DFT results

- PuIn2 (Fd-3m): rMS-RPBEl magnetic moment 2.01 μB/atom
- orthorhombic AsNO (I212121): SevenNet-l3i5 (machine-learned potential) volume 15.8 Å³/atom